| Formula | Symmetry | System | Theory | Remark | Result |
|---|---|---|---|---|---|
| C15 Rh2La | Fd-3m, #227 | - | vdW-DF3-opt1 | - | formation enthalpy -0.70 eV atom⁻¹ |
| SnAg2Se2Te | Cmc2_1, #36 | - | DFT-PBEsol | - | incompressibility 49 GPa |
| WNiF6 | R-3, #148 | - | DFT-PBEsol | - | cell volume per atom 12.9 Å³/atom |
| ZrRu3Si2 | P-3m1, #164 | - | DFT-PBEsol | - | density of states within about 0.4 eV of the Fermi energy 0.210 states/eV per atom; G_H 101.2 GPa; Hill Young's modulus E_H 267.4 GPa; Γ-point frequency of the computational cell's topmost phonon branch 290.3 cm-1; ΔE_mix vs. Pm-3m RuSi and Pm-3m RuZr -37.53 meV per atom; ν_H 0.321 |
| ordered Mg0.8Zn0.2O | I4/m, #87 | - | DFT-PBEsol | - | cell volume per atom 9.4 Å³/atom |
| AlV | P2_1/m, #11 | - | HSEsol | - | calculated bandgap energy 0.00 eV |
| SnCdAg2S4 | Pm, #6 | +4.5% uniaxial strain along [100] | DFT-PBEsol | - | cell volume per atom 24.2 Å³/atom |
| RuCuAl2 | R3m | on the lattice of AgCuAl2 | DFT-r2SCAN | doubtful | mean Fermi speed 4.971 10⁵ m/s |
| CuCOBr | Pmn2_1, #31 | - | DFT (LDA) | - | lowest q = 0 optical phonon frequency ν_opt (minus sign if imaginary) 64.35 cm-1 |
| HfZr2SSe5 | Cm | - | r2SCAN+D3(BJ) | - | formation enthalpy -1.62 eV atom⁻¹ |
| AgPtNiZn | I-4m2 | - | PET-OMat-S (machine-learned potential) | - | incompressibility 144 GPa |
| ThTeF2 | Pmmn | -2.4% uniaxial strain along [001] | DFT-PBEsol | without LO-TO splitting | highest Γ-point phonon frequency 385 cm-1 |